Simulation summary

DFT-r2SCAN gives rhombohedral ThNi₃Pt₂ [R3m, rhombohedral] a density of 14.19 g/cm³, an energy above competing phases of 111 meV/atom, a cohesive energy of 5.78 eV/atom and a states at Fermi level of 0.83 per eV per atom.

r²SCAN+U gives Lu2CoMnO6 [P21/c] a density of 8.72 g/cm³ and an energy above competing phases of -15 meV/atom.

DFT-PBE gives monoclinic Cd₂CrSbO₆ [P2₁/c, monoclinic] a density of 7.04 g/cm³, an energy above competing phases of 44 meV/atom and a cohesive energy of 4.08 eV/atom.

r²SCAN+U+rVV10 predicts that trigonal AgMnRuBr₆ [P312, trigonal] has a density of 5.30 g/cm³.

DFT-PBE gives rhombohedral Ti₃Mo₃Si₂ [R32, rhombohedral] a density of 6.76 g/cm³, an energy above competing phases of 45 meV/atom, a cohesive energy of 5.96 eV/atom and a states at Fermi level of 1.10 per eV per atom.

In the lab, Be2(BO3)(OH)(H2O) (berborite, 1T, P3) shows a density of 2.05 g/cm³ (calculated from X-ray cell). r²SCAN+rVV10 predicts that triclinic Be₂(BO₃)(OH)·H₂O [P1, triclinic] has a density of 2.09 g/cm³, an energy above competing phases of -1 meV/atom and a cohesive energy of 5.37 eV/atom.

DFT-PBE gives tetragonal CeCo₂Ge₂ [I4/mmm, tetragonal] a density of 8.08 g/cm³, an energy above competing phases of -48 meV/atom, a cohesive energy of 4.95 eV/atom and a states at Fermi level of 1.19 per eV per atom.

DFT-r2SCAN gives monoclinic KLiSi₂O₅ [P2₁, monoclinic] a density of 2.57 g/cm³, an energy above competing phases of -16 meV/atom and a cohesive energy of 5.69 eV/atom.

r²SCAN+rVV10 gives rhombohedral RbFeF₃ [R3̄m, rhombohedral] a density of 4.48 g/cm³, an energy above competing phases of 33 meV/atom and a cohesive energy of 4.37 eV/atom.

Experimentally, NaCrS2 (R-3m) has a density of 3.3 g/cm³ (caswellsilverite, calculated from cell, X-ray). DFT-PBE gives O3-type sodium thiochromite a density of 3.21 g/cm³, an energy above competing phases of -70 meV/atom and a cohesive energy of 3.79 eV/atom.

DFT-r2SCAN gives Ni2PdSe2 [I4/mmm] a density of 8.14 g/cm³, an energy above competing phases of 20 meV/atom and a cohesive energy of 3.97 eV/atom.

r²SCAN+rVV10 predicts that monoclinic CsCu₂Se₂ [C2/m, monoclinic] has a density of 5.88 g/cm³, an energy above competing phases of 24 meV/atom, a cohesive energy of 3.53 eV/atom and a states at Fermi level of 0.57 per eV per atom.

DFT-r2SCAN predicts that CdSnBi [R-3m] has a density of 6.72 g/cm³, an energy above competing phases of 61 meV/atom, a cohesive energy of 2.14 eV/atom and a states at Fermi level of 0.14 per eV per atom.

DFT-r2SCAN predicts that hexagonal ScV₆Ge₄As₂ [P6/mmm, hexagonal] has a density of 6.77 g/cm³, a cohesive energy of 4.65 eV/atom and a states at Fermi level of 0.536 per eV per atom.

r²SCAN+rVV10 gives BaMgAs2S5 [C2] a density of 3.30 g/cm³, an energy above competing phases of 75 meV/atom and a cohesive energy of 3.84 eV/atom.

r²SCAN+rVV10 predicts that gamma-caesium lead iodide has a density of 5.10 g/cm³, an energy above competing phases of 25 meV/atom and a cohesive energy of 2.80 eV/atom.

DFT-r2SCAN gives tetragonal Na₂HgHfF₈ [I4̄, tetragonal] a density of 6.00 g/cm³, an energy above competing phases of 24 meV/atom and a cohesive energy of 4.46 eV/atom.

r²SCAN+U gives orthorhombic RbPdCrF₆ [Pmmm, orthorhombic] a density of 4.29 g/cm³ and an energy above competing phases of 62 meV/atom.

r²SCAN+U predicts that rhombohedral CoMoF₆ [R3̄, rhombohedral] has a density of 4.19 g/cm³ and an energy above competing phases of -26 meV/atom.

In experiments on K3NaFeCl6 (rinneite, R-3c), the density is 2.35 g/cm³ (specific gravity). r²SCAN+U+rVV10 gives monoclinic K₃NaFeCl₆ [C2, monoclinic] a density of 1.80 g/cm³ and an energy above competing phases of 174 meV/atom.

r²SCAN+rVV10 gives tetragonal Na₂BaGeTe₄ [I4̄2m, tetragonal] a density of 4.94 g/cm³, an energy above competing phases of 10 meV/atom and a cohesive energy of 3.33 eV/atom.

DFT-PBEsol predicts that Sc6CoBi2 [P-62m] has a density of 6.28 g/cm³ and a states at Fermi level of 1.36 per eV per atom.

DFT-r2SCAN gives orthorhombic Cs₂Zn₃GeSb₄ [C222, orthorhombic] a density of 5.36 g/cm³, an energy above competing phases of 39 meV/atom, a cohesive energy of 2.28 eV/atom and a states at Fermi level of 0.31 per eV per atom.

DFT-r2SCAN predicts that NaBaAl2Si2 [P-3m1] has a density of 2.93 g/cm³, an energy above competing phases of 62 meV/atom, a cohesive energy of 3.52 eV/atom and a states at Fermi level of 0.29 per eV per atom.

DFT-r2SCAN gives hexagonal BeNiO₃ [P6₃/m, hexagonal] a density of 4.12 g/cm³, an energy above competing phases of 223 meV/atom and a cohesive energy of 4.90 eV/atom.

In the lab, NiAl2O4 (spinel, Fd-3m) shows a density of 4.5 g/cm³ (X-ray density). r²SCAN+rVV10 gives inverse spinel nickel aluminum oxide [Imma, orthorhombic] a density of 4.55 g/cm³, an energy above competing phases of 18 meV/atom and a cohesive energy of 6.14 eV/atom.

r²SCAN+rVV10 predicts that monoclinic NaCrCl₂ [P2/c, monoclinic] has a density of 2.44 g/cm³, an energy above competing phases of 303 meV/atom and a cohesive energy of 3.19 eV/atom.

DFT-r2SCAN gives cubic Cs₂HgZrF₆ [Fm3̄m, cubic] a density of 4.58 g/cm³ and a cohesive energy of 4.49 eV/atom.

DFT-r2SCAN gives hexagonal Ca₃In [P6₃/mmc, hexagonal] a density of 2.86 g/cm³, an energy above competing phases of 29 meV/atom, a cohesive energy of 2.52 eV/atom and a states at Fermi level of 0.31 per eV per atom.

r²SCAN+rVV10 gives trigonal Hg₃TaF₆ [P3̄1m, trigonal] a density of 9.08 g/cm³, an energy above competing phases of -30 meV/atom, a cohesive energy of 4.02 eV/atom and a states at Fermi level of 0.08 per eV per atom.

DFT-r2SCAN gives Ba2Be2HfO6 [Immm] a density of 6.90 g/cm³, an energy above competing phases of 52 meV/atom and a cohesive energy of 6.40 eV/atom.

DFT-PBE gives orthorhombic Rb₇Au₅O₂ [Immm, orthorhombic] a density of 5.72 g/cm³, an energy above competing phases of -4 meV/atom and a cohesive energy of 2.52 eV/atom.